Computed values

compound & system & functional & remark & result \\
\hline
fully passivated Si(100)-2×1 with one NH$_{2}$ on each dimer atom along one side of the row and one H on each along the other & band of the Hf-N stretch of NH bonded to Hf and Si (mixed with the skeletal bend at Si bonded to N and three Si; one mode per cell) at the reacting site after the step N-H* + HfCl4 → N-HfCl3* + HCl, slab model with a cell area of 1.2 nm² & r2SCAN+rVV10 & not checked against measurements; this method's intensities are noisy on Si and Ge, and weak ones by twofold or more; the product may have lower forms & IR intensity per cell with the field normal to the surface 0.1 km/mol \\
α-cristobalite SiO2(101) with 4.9 single silanols per nm² & band of the bend of CH bonded to two C and Hf (the 4th highest in wavenumber of 5 such; 2 modes per cell) at the reacting site before the step O-Hf(C5H5)(NMe2)2* → O-HfH(C5H5)(NMe2)* + MeN=CH2 (earlier: HfCp(NMe2)3 binds at O-H and loses NMe2 as HNMe2), 1.6 nm² cell & DFT-PBEsol & not checked against measurements; rough, from few k-points & in-plane IR intensity per cell (x + y) 5.2 km/mol \\
β-Si$_{3}$N$_{4}$(0001) with 6.0 NH$_{2}$/nm² and 6.0 NH/nm² & band of the antisymmetric Si-N stretch of NH bonded to two Si (one mode per cell) at the reacting site before the step N-H* + Hf(NMe2)4 → N-Hf(NMe2)3* + HNMe2, slab model with a cell area of 1.5 nm² & rev-vdW-DF2 & not checked against measurements; less sure, as it couples to atoms that were held & IR intensity per cell with the field normal to the surface 2.4 km/mol \\
surface-hydroxylated α-Al$_{2}$O$_{3}$(0001) with bridge-bonded OH at an areal density of 15.3 nm⁻² & band of the bend of OH bonded to two Al (the 2nd highest in wavenumber of 3 such; 2 modes per cell) at the reacting site after the step O-H* + SiMe3(NMe2) → O-SiMe3* + HNMe2, slab model with a cell area of 1.4 nm² & DFT-PBEsol & not checked against measurements; the product may have lower forms; less sure, as it couples to atoms that were held & IR intensity per cell with the field normal to the surface 9.6 km/mol \\
Ge(100)-(2×1), with one H on each dimer atom & band of the umbrella of CH3 bonded to N (6 modes per cell) at the reacting site after the step Ge-H* + Hf(NMe2)4 → Ge-Hf(NMe2)3* + HNMe2, 1.3 nm² cell & DFT-PBEsol & not checked against measurements; the product may have lower forms; rough, from few k-points & in-plane IR intensity per cell (x + y) 53 km/mol \\
hydroxylated m-HfO$_{2}$($\bar{1}$11) with 2.3 terminal and 2.3 bridging OH groups per nm² & band of the symmetric W-F stretch of F bonded to W (mixed with the bend of OH bonded to two Hf; one mode per cell) at the reacting site after the step O-H* + WF6 → O-WF5* + HF, slab model with a cell area of 1.3 nm² & rev-vdW-DF2 & not checked against measurements; the product may have lower forms & IR intensity per cell with the field normal to the surface 45 km/mol \\